{"compound": "Hg₅SeTe₄", "space_group": "Cm", "method": "PET-OMat-S+D3(BJ) (machine-learned potential)", "average volume per atom [Å³ per atom]": 34.0}
{"compound": "HfZrSi₂", "space_group": "Pm", "system": "in the ZrTiSi₂ lattice", "method": "DFT (PBE)", "calculated energy band gap [eV]": 0.00}
{"compound": "SnTiO₄", "space_group": "Pnc2", "method": "DFT (PBE)", "distance from O to its farthest first-shell neighbor [Å]": 2.236}
{"compound": "Mg2SnSiN4", "space_group": "C2", "system": "at 4 GPa", "method": "DFT (r2SCAN)", "average volume per atom [Å³ per atom]": 11.9}
{"compound": "MoW₂GeSi₅", "space_group": "Cm", "system": "uniaxial strain ∥ [010]: -3%", "method": "DFT (PBE)", "average volume per atom [Å³ per atom]": 13.7}
{"compound": "Zr₃HfO₈", "space_group": "Pmm2", "system": "ε_biax = -3% in the (001) plane, all other strains zero", "method": "DFT (PBEsol)", "effective mass of electrons [m_e]": 0.81}
{"compound": "Co₂CS", "space_group": "Pmn2₁", "method": "DFT (LDA)", "calculated energy band gap [eV]": 0.00}
{"compound": "MoTaSe₄", "space_group": "P-6m2", "system": "uniaxial strain ∥ [11-20]: +3%", "method": "DFT (LDA)", "electronic density of states near the Fermi level (within about 0.2 eV) [states/eV per atom]": 0.445}